Simulation summary

r2SCAN+rVV10 run on CmBr₃ (Cmcm, #63) finished: crystal density = 6.92 g/cm^3, signed distance to the hull of all other phases (positive above) = -237 meV/atom, E_coh = 4.20 eV/atom
r2SCAN+U run on antifluorite potassium oxide (Fm3̄m, #225) finished: crystal density = 2.43 g/cm^3 [measured: density 2.32 g/cm³ (cubic, 293 K, listed as specific gravity)]